DFT results

formula, space group, functional, resistivity–mean free path product along the worst axis [×10⁻¹⁶ Ω m²]
orthorhombic Er-Pt compound Er₂Pt, "Pnma, orthorhombic", r²SCAN, 37.2